We ran optB88-vdW//rev-vdW-DF2 on the reaction CCHCHCCHC(C)O* → CCHCHCCHCC* + O* on Rh(211) (remark: not checked against measurements) and found that its ΔE of reaction with adsorbates at infinite separation is -0.22 eV.
We ran r2SCAN+rVV10 on Gd,F-codoped polar orthorhombic HfO2 (Pca2₁) with Gd on 3.12% of cation sites and F on 1.56% of anion sites (stress-free, one quasi-random Hf31GdO63F cell, uniform polarization reversal with oxygen crossing the cation planes, through Pbcm) (remark: 4f levels left out) and found that its average volume per cation in the transition-state structure is 32.56 Å³ and its calculated bandgap (at the transition state) is 4.86 eV.
When the etch step *NiF + *F → NiF2(g) (the Ni is an adatom, and takes F from the terrace) on NiAl(110) at a terrace F density of 4.3 per nm² (0.92 nm² cell) is calculated with RPBE//r2SCAN+rVV10 (remark: not checked against measurements; the open-shell product is less sure), the energy of reaction with the products at infinite separation is 2.50 eV, the energy to desorb the gaseous product is 2.62 eV and the desorption energy of the gas-phase product from its most stable adsorbed configuration found is 2.49 eV.
We ran PBEsol on the band of the Ge-H stretch of GeH bonded to Ge and two Si (2 modes per cell) at the reacting site after the step H* + H* → H2(g) (with one atom from each of two neighbouring top atoms that aren't dimerised (GeH-H and GeH-H); each site atom also has an outer H) on Si(001)(2×1)-H (2.4 nm² cell) (remark: the product may have lower forms) and found that its average length of the stretching bonds is 1.546 Å.
When the etch step (*O)3Si(OH) + H2O(g) → (*O)2Si(OH)2 + *OH (H2O breaking the Si-O back bond) on amorphous SiO2 with a free OH density of 1.4 nm⁻² (at the Si that starts bonded to O at 1.62, O at 1.64, O at 1.64 and O at 1.66 Å, whose 1.66 Å bond breaks, 1.45 nm² cell) is calculated with HSE06-D3(BJ)//r2SCAN+rVV10 with a ωB97M-V cluster correction (remark: r2SCAN+rVV10 missed its lab check on barriers; a higher saddle may lie on the way; one patch of a glass that a learned potential made; one site of one small amorphous model; other bonds change too; the surface is metastable, as it has a lower form), the activation energy from the adsorbed state is 1.10 eV, the ΔE_TS vs. isolated reactants is 0.04 eV, the backward barrier is 1.95 eV and the overall barrier height (largest energy of any state relative to any preceding state) is 1.13 eV.
When hydrogen at an interstitial site complexed with the zinc vacancy in zincite (ZnO) (charge +1, spin 1, about Cs symmetry, nucleus: O with 3 Zn at 2.01 to 2.02 Å, with the most spin, mean of 2 alike) is calculated with r2SCAN on HSE06 geometries (remark: in a test radical the isotropic part was over 25% off the all-electron value), the isotropic hyperfine parameter a for ¹⁷O is -30.8 MHz and the oxygen-17 anisotropic hyperfine constant b, defined by A∥ = a + 2b is -37.1 MHz.
We ran r²SCAN on an O atom (bonded to 1 In, 1 Ga and 2 Zn; 3.99 Å from the defect) at interstitial H (charge -1; as a hydroxyl; nearest metals In at 2.5 Å, Ga at 2.6 Å, Ga at 2.7 Å, In at 2.8 Å and Ga at 2.9 Å) in a-InGaZnO4 (remark: such values missed their lab check; a learned potential made the glass; metals trap two of the electrons, and in HSE06 such forms are almost never as stable as charge +1) and found that its ¹⁷O quadrupolar coupling constant C_Q is -2.64 MHz and its quadrupolar asymmetry is 0.56.
When an individual Ta atom on an uncovered GaN(10-10) substrate (unreacted with the surface) is calculated with r2SCAN+rVV10 (remark: this method missed its lab check), the energy gain on adsorption of an isolated atom, E(slab) + E(free atom) − E(adatom/slab) is 6.12 eV.
We ran r2SCAN with spin–orbit coupling + Boltzmann transport with a constant mean free path on tetragonal Zr2Au2In [P4/mbm] (r2SCAN structure) (remark: the same calculation in r2SCAN missed its lab check; so anisotropic that a polycrystal's value can lie far from the mean) and found that its single-band carrier concentration at 295 K from the absolute value of the mean R_H is 5.54 ×10²² cm⁻³ and its Hall mobility μ_H at 295 K per nanometer of mean free path is 0.550 cm²/Vs.
We ran r2SCAN-D4//ωB97X-D3(BJ) on gaseous Al(acac)2 (name: bis(acetylacetonato)aluminium) (remark: not checked against measurements; a ground state's spin is unsure) and found that its AEA is 1.06 eV and its anion VDE is 0.91 eV.
When an O atom (bonded to 2 In and 1 Ga; 3.24 Å from the defect) at interstitial H (charge -1; as H on metal; nearest metals In at 1.8 Å, Ga at 1.9 Å, Zn at 3.3 Å, In at 3.4 Å and In at 3.4 Å) in amorphous In-Ga-Zn-O (In:Ga:Zn = 2:2:1) is calculated with r²SCAN (remark: not checked against measurements; a learned potential made the glass; usually not the lowest form at this charge; includes a lasting rearrangement of the glass; without the cell's charged background, about 0.2 eV higher per unit of positive charge; with the core hole its sign may differ), the initial-state O 1s core-level binding energy shift relative to the O average in the defect-free film is -0.05 eV and the initial-state oxygen 1s core-electron binding energy minus that of the same atom without the defect is 0.04 eV.
We ran ωB97X-D3(BJ) on gaseous TiOBr2 (name: dibromooxotitanium) and found that its ZPVE is 0.136 eV.
We ran HSE06 on Mo on Ga's site in GaAl7N8 [Cm] (an ordered alloy) (remark: less sure for a partly filled d or f shell; the host's gap may be too narrow) and found that its acceptor ionization energy (0/-1) is 4.19 eV and its trap depth E_c − E_t (0/-1) is 1.03 eV.
We ran optB88-vdW//rev-vdW-DF2 on the reaction Cu(acac)2(g) + 28/9 Al(CH3)3(g) → CuAl2(s) + 10/9 Al(acac)(CH3)2(g) + 8/9 CH2CCHCCH(g) + 16/9 CO(g) + 4/3 H2(g) + 16/3 CH4(g) (acac: acetylacetonate) (remark: this method missed its lab check, putting depositions too far uphill) and found that its electronic energy of reaction is -0.02 eV, its reaction Gibbs energy at 200 °C with all gaseous species at partial pressures of 1 bar is -3.90 eV, its reaction Gibbs energy at 300 °C with all gaseous species at partial pressures of 1 bar is -4.61 eV and its reaction Gibbs energy at 400 °C with all gaseous species at partial pressures of 1 bar is -5.32 eV.
When a free-standing (101) film of 12 cation layers cut from polar orthorhombic (Pca21) Hf0.5Zr0.5O2 (polar axis c, Hf and Zr in alternate planes, with 3 H2O taken up on each face and 1 × (H⁺ taken off on the positive face and H⁺ added on the negative face) per 37 Å² cell) is calculated with r2SCAN+rVV10 (remark: not checked against measurements), the mean metal–ligand bond distance ⟨d⟩ in metal layer 7 numbered from the positive polar face is 2.140 Å, the mean metal–ligand bond distance ⟨d⟩ in metal layer 8 numbered from the positive polar face is 2.139 Å, the mean metal–ligand bond distance ⟨d⟩ in metal layer 9 numbered from the positive polar face is 2.140 Å, the mean metal–ligand bond distance ⟨d⟩ in metal layer 10 numbered from the positive polar face is 2.139 Å, the mean metal–ligand bond distance ⟨d⟩ in metal layer 11 numbered from the positive polar face is 2.143 Å and the mean metal–ligand bond distance ⟨d⟩ in metal layer 12 numbered from the positive polar face is 2.122 Å.
When the Langmuir–Hinshelwood reaction of H2O* with O* giving 2 OH* on N/Ti-terminated TiN(100) is calculated with RPBE//rev-vdW-DF2 (remark: not checked against measurements), the ΔE of reaction with adsorbates at infinite separation is -0.58 eV.
When the surface reaction CHCCHCCH_ads → CHCCH_ads + CHC_ads on RuAl(100), Al termination is calculated with r2SCAN+rVV10//rev-vdW-DF2 (remark: the same calculation in rev-vdW-DF2 missed its lab check; no saddle was found on the path), the activation energy along the proposed path, from the adsorbed reactant is 1.66 eV.
When the reaction 1/2 H2(g) → H(surface) on initially bare Al(100), after adsorbing 12.6 H per nm² (1.27 nm² cell) is calculated with RPBE//r2SCAN+rVV10 (remark: r2SCAN+rVV10 missed its lab check), the mean reaction energy between zero coverage and this coverage is 0.14 eV and the ΔE_r averaged over the coverage interval starting at 9.4 nm⁻² and ending at this coverage is 0.12 eV.
We ran r²SCAN on C incorporated interstitially at the interface of a commensurate heterostructure of tetragonal MoSi2(110) and Ta-terminated WC-type TaN(0001) (most stable interstitial site, one solute atom per 0.71 nm², matched at 4:9 surface cells, rotated by 0.1°, TaN strained by 2.8% and 2.5%) (remark: not checked against measurements; an idealized interface, with no sites tried inside the TaN) and found that its E_seg relative to a bulk MoSi2 interstitial site (negative = bound) is -4.23 eV.
We ran HSE06 + Boltzmann transport with a constant relaxation time on hexagonal V2CAs [P6_3/mmc] (r2SCAN structure) (remark: the same calculation in r2SCAN missed its lab check on Hall coefficients for a constant mean free path) and found that its low-field ordinary Hall constant at 295 K for a field applied along the a direction (positive if hole-like) is -1.84 ×10⁻¹⁰ m³/C, its low-field ordinary Hall coefficient R_H at 295 K for B ∥ c is -2.08 ×10⁻¹⁰ m³/C and its 295 K ordinary Hall coeff. (low field, avg. over directions, − for electrons, + for holes) is -1.92 ×10⁻¹⁰ m³/C.
When the gas-phase dissociative electron attachment e⁻ + Te(NH2)(NEtMe) → Te(NEtMe) + NH2⁻ is calculated with PBE0-D3(BJ)//ωB97X-D3(BJ) (remark: not checked against measurements), the thermochemical threshold E_th(0 K) is 1.59 eV.
When an isolated Fe⁰–Sb⁰ atom pair (lowest electronic state found, head-on collision, by centre-of-mass energy) is calculated with scalar-relativistic PBE0 (remark: not checked against measurements), the internuclear separation at closest approach for E = 1 eV is 1.928 Å, the internuclear separation at closest approach for E = 3 eV is 1.819 Å, the internuclear separation at closest approach for E = 10 eV is 1.620 Å, the internuclear separation at closest approach for E = 30 eV is 1.385 Å, the internuclear separation at closest approach for E = 100 eV is 1.108 Å and the internuclear separation at closest approach for E = 300 eV is 0.858 Å.
When the reaction OMe* + H* → MeOH (ligand's removal by adsorbed hydrogen; following MeOH → OMe* + H*) on clean Mo(110) (1.12 nm² cell) is calculated with r2SCAN+rVV10, the net charge of the reacting O atom from Bader analysis of the transition state is -1.17 e and the net charge of the reacting H atom from Bader analysis of the transition state is 0.21 e.
We ran PBEsol on the coincidence interface of Mo(110) with bcc Ta(110) (matched at 9:8 surface cells, rotated by 19.5°, Ta strained by 1.1% and 1.1%) (remark: the same calculation in r2SCAN missed its lab check; an idealized interface; a lower structure may exist; an atom of the conductor has entered the other material) and found that its work of adhesion is 5.13 J/m^2 and its work of separation for cleavage at the interface, each surface retaining its interfacial atoms is 5.44 J/m^2.